According to scalar-relativistic r2SCAN, a two-atom system of uncharged Ni and Br in free space (lowest of the calculated electronic states) has an E(HOMO) at a distance of 2 Å of -5.55 eV. At the scalar-relativistic r2SCAN level, an isolated pair of neutral Zn and Os atoms (lowest electronic state found) shows an E(HOMO) at a distance of 2.4 Å of -4.56 eV. According to scalar-relativistic r2SCAN, an isolated pair of neutral N and Si atoms (lowest electronic state found) (remark: the basis may hold a barely bound electron too tightly) has an E(HOMO) at a distance of 0.15 Å of -0.66 eV. According to scalar-relativistic r2SCAN, a two-atom system of uncharged Mo and Hf in free space (lowest of the calculated electronic states) has an E(HOMO) at a distance of 0.8 Å of -5.43 eV, an E(HOMO) at a distance of 0.9 Å of -5.53 eV, an E(HOMO) at a distance of 1 Å of -5.04 eV, an E(HOMO) at a distance of 1.1 Å of -4.77 eV, an E(HOMO) at a distance of 1.2 Å of -4.64 eV and an E(HOMO) at a distance of 1.3 Å of -4.03 eV. At the scalar-relativistic r2SCAN level, an isolated pair of neutral C and Kr atoms (lowest electronic state found) shows an E(HOMO) at a distance of 0.9 Å of -4.33 eV, an E(HOMO) at a distance of 1 Å of -4.34 eV, an E(HOMO) at a distance of 1.1 Å of -4.43 eV, an E(HOMO) at a distance of 1.2 Å of -4.53 eV, an E(HOMO) at a distance of 1.3 Å of -4.62 eV and an E(HOMO) at a distance of 1.4 Å of -4.71 eV. According to scalar-relativistic r2SCAN, a two-atom system of uncharged Ne and Ta in free space (lowest of the calculated electronic states) has an E(HOMO) at a distance of 0.6 Å of -2.81 eV, an E(HOMO) at a distance of 0.7 Å of -3.51 eV, an E(HOMO) at a distance of 0.8 Å of -3.17 eV, an E(HOMO) at a distance of 0.9 Å of -4.11 eV, an E(HOMO) at a distance of 1 Å of -3.34 eV and an E(HOMO) at a distance of 1.1 Å of -2.90 eV. At the scalar-relativistic r2SCAN level, a two-atom system of uncharged Ar and Ru in free space (lowest of the calculated electronic states) shows an E(HOMO) at a distance of 2 Å of -3.75 eV, an E(HOMO) at a distance of 2.2 Å of -3.91 eV, an E(HOMO) at a distance of 2.4 Å of -4.17 eV, an E(HOMO) at a distance of 2.6 Å of -4.22 eV, an E(HOMO) at a distance of 2.8 Å of -4.20 eV and an E(HOMO) at a distance of 3 Å of -4.21 eV. At the scalar-relativistic r2SCAN level, an isolated pair of neutral Cl and Au atoms (lowest electronic state found) shows an E(HOMO) at a distance of 1.3 Å of -6.15 eV, an E(HOMO) at a distance of 1.4 Å of -6.14 eV, an E(HOMO) at a distance of 1.5 Å of -6.20 eV, an E(HOMO) at a distance of 1.6 Å of -6.31 eV, an E(HOMO) at a distance of 1.8 Å of -6.58 eV and an E(HOMO) at a distance of 2 Å of -6.81 eV. At the scalar-relativistic r2SCAN level, an isolated pair of neutral Zr and Tl atoms (lowest electronic state found) shows an E(HOMO) at a distance of 1.4 Å of -4.00 eV, an E(HOMO) at a distance of 1.5 Å of -4.01 eV, an E(HOMO) at a distance of 1.6 Å of -3.88 eV, an E(HOMO) at a distance of 1.8 Å of -3.72 eV, an E(HOMO) at a distance of 2 Å of -3.57 eV and an E(HOMO) at a distance of 2.2 Å of -3.65 eV. According to scalar-relativistic r2SCAN, a two-atom system of uncharged Ta and Os in free space (lowest of the calculated electronic states) has an E(HOMO) at a distance of 0.45 Å of -3.41 eV, an E(HOMO) at a distance of 0.5 Å of -3.60 eV, an E(HOMO) at a distance of 0.6 Å of -3.12 eV, an E(HOMO) at a distance of 0.7 Å of -3.11 eV, an E(HOMO) at a distance of 0.8 Å of -3.58 eV and an E(HOMO) at a distance of 0.9 Å of -3.54 eV. At the scalar-relativistic r2SCAN level, a two-atom system of uncharged Cl and Ag in free space (lowest of the calculated electronic states) shows an E(HOMO) at a distance of 1.2 Å of -6.73 eV, an E(HOMO) at a distance of 1.3 Å of -6.61 eV, an E(HOMO) at a distance of 1.4 Å of -6.55 eV, an E(HOMO) at a distance of 1.5 Å of -6.53 eV, an E(HOMO) at a distance of 1.6 Å of -6.53 eV and an E(HOMO) at a distance of 1.8 Å of -6.57 eV. According to scalar-relativistic r2SCAN, an isolated pair of neutral Cr and Cu atoms (lowest electronic state found) has an E(HOMO) at a distance of 2 Å of -3.99 eV and an E(HOMO) at a distance of 2.2 Å of -4.10 eV. According to scalar-relativistic r2SCAN, a two-atom system of uncharged Ge and Hf in free space (lowest of the calculated electronic states) has an E(HOMO) at a distance of 1.4 Å of -4.41 eV, an E(HOMO) at a distance of 1.5 Å of -4.45 eV, an E(HOMO) at a distance of 1.6 Å of -4.53 eV, an E(HOMO) at a distance of 1.8 Å of -4.75 eV, an E(HOMO) at a distance of 2 Å of -4.90 eV and an E(HOMO) at a distance of 2.2 Å of -4.68 eV. According to scalar-relativistic r2SCAN, an isolated pair of neutral Mg and Xe atoms (lowest electronic state found) has an E(HOMO) at a distance of 0.5 Å of -2.77 eV, an E(HOMO) at a distance of 0.6 Å of -3.57 eV, an E(HOMO) at a distance of 0.7 Å of -3.05 eV, an E(HOMO) at a distance of 0.8 Å of -2.99 eV, an E(HOMO) at a distance of 0.9 Å of -2.98 eV and an E(HOMO) at a distance of 1 Å of -2.98 eV. According to scalar-relativistic r2SCAN, a two-atom system of uncharged Be and In in free space (lowest of the calculated electronic states) has an E(HOMO) at a distance of 0.4 Å of -5.14 eV, an E(HOMO) at a distance of 0.45 Å of -5.27 eV, an E(HOMO) at a distance of 0.5 Å of -5.40 eV, an E(HOMO) at a distance of 0.6 Å of -4.89 eV, an E(HOMO) at a distance of 0.7 Å of -5.93 eV and an E(HOMO) at a distance of 0.8 Å of -5.79 eV. At the scalar-relativistic r2SCAN level, a two-atom system of uncharged Kr and Xe in free space (lowest of the calculated electronic states) shows an E(HOMO) at a distance of 0.7 Å of -3.72 eV, an E(HOMO) at a distance of 0.8 Å of -3.14 eV, an E(HOMO) at a distance of 0.9 Å of -2.78 eV, an E(HOMO) at a distance of 1 Å of -2.39 eV, an E(HOMO) at a distance of 1.1 Å of -1.99 eV and an E(HOMO) at a distance of 1.2 Å of -2.63 eV. At the scalar-relativistic r2SCAN level, a two-atom system of uncharged He and Ge in free space (lowest of the calculated electronic states) shows an E(HOMO) at a distance of 0.3 Å of -6.63 eV, an E(HOMO) at a distance of 0.35 Å of -6.63 eV, an E(HOMO) at a distance of 0.4 Å of -6.65 eV, an E(HOMO) at a distance of 0.45 Å of -6.70 eV, an E(HOMO) at a distance of 0.5 Å of -6.61 eV and an E(HOMO) at a distance of 0.6 Å of -6.18 eV. According to scalar-relativistic r2SCAN, a two-atom system of uncharged Cd and Te in free space (lowest of the calculated electronic states) has an E(HOMO) at a distance of 1.4 Å of -6.49 eV, an E(HOMO) at a distance of 1.5 Å of -6.29 eV, an E(HOMO) at a distance of 1.6 Å of -6.13 eV, an E(HOMO) at a distance of 1.8 Å of -5.86 eV, an E(HOMO) at a distance of 2 Å of -5.62 eV and an E(HOMO) at a distance of 2.2 Å of -5.40 eV. According to scalar-relativistic r2SCAN, an isolated pair of neutral Ar and As atoms (lowest electronic state found) has an E(HOMO) at a distance of 0.2 Å of -2.61 eV, an E(HOMO) at a distance of 0.25 Å of -4.50 eV, an E(HOMO) at a distance of 0.3 Å of -4.30 eV, an E(HOMO) at a distance of 0.35 Å of -5.46 eV, an E(HOMO) at a distance of 0.4 Å of -4.00 eV and an E(HOMO) at a distance of 0.45 Å of -3.07 eV. According to scalar-relativistic r2SCAN, a two-atom system of uncharged H and Ir in free space (lowest of the calculated electronic states) has an E(HOMO) at a distance of 1.3 Å of -4.84 eV. According to scalar-relativistic r2SCAN, a two-atom system of uncharged P and Re in free space (lowest of the calculated electronic states) has an E(HOMO) at a distance of 1.2 Å of -4.49 eV, an E(HOMO) at a distance of 1.3 Å of -4.22 eV, an E(HOMO) at a distance of 1.4 Å of -4.98 eV, an E(HOMO) at a distance of 1.5 Å of -5.21 eV, an E(HOMO) at a distance of 1.6 Å of -5.31 eV and an E(HOMO) at a distance of 1.8 Å of -5.40 eV. According to scalar-relativistic r2SCAN, a two-atom system of uncharged Se and Pt in free space (lowest of the calculated electronic states) has an E(HOMO) at a distance of 1.4 Å of -5.29 eV, an E(HOMO) at a distance of 1.5 Å of -5.32 eV, an E(HOMO) at a distance of 1.6 Å of -5.42 eV, an E(HOMO) at a distance of 1.8 Å of -5.70 eV and an E(HOMO) at a distance of 2 Å of -6.00 eV. At the scalar-relativistic r2SCAN level, a two-atom system of uncharged Ti and Cu in free space (lowest of the calculated electronic states) shows an E(HOMO) at a distance of 1.8 Å of -3.61 eV and an E(HOMO) at a distance of 2 Å of -3.59 eV. At the scalar-relativistic r2SCAN level, an isolated pair of neutral K and Cd atoms (lowest electronic state found) shows an E(HOMO) at a distance of 1.2 Å of -2.79 eV, an E(HOMO) at a distance of 1.3 Å of -2.72 eV, an E(HOMO) at a distance of 1.4 Å of -2.63 eV, an E(HOMO) at a distance of 1.5 Å of -2.53 eV, an E(HOMO) at a distance of 1.6 Å of -2.44 eV and an E(HOMO) at a distance of 1.8 Å of -2.27 eV.